Calculated properties

The neutral Si vacancy (VSi) (next to 1 Ge, 2 Si and 1 Sn) in orthorhombic Si4GeSn3 (#35) (vs. pure elements, 32 atoms/cell) was studied in PET-OMat-S (machine-learned potential), where its formation energy equals 1.0 eV.